Computed values

Task: estimate the r²SCAN result for a Zn atom (bonded to 4 O; 3.82 Å from the defect) at interstitial H (charge -1; as a hydroxyl; nearest metals In at 2.6 Å, In at 2.6 Å, Ga at 2.7 Å, Zn at 2.8 Å and In at 3.1 Å) in amorphous In-Ga-Zn oxide (In:Ga:Zn = 3:1:2) (remark: not checked against measurements; a learned potential made the glass; it may ionize in a larger cell; metals trap two of the electrons, and in HSE06 such forms are almost never as stable as charge +1; without the cell's charged background, about 0.2 eV higher per unit of positive charge; with the core hole its sign may differ).
Answer: Zn 1s binding energy shift without final-state effects, relative to the Zn average in the defect-free film -0.34 eV and initial-state contribution to the Zn 1s binding energy shift, referenced to the same atom with no defect present -0.02 eV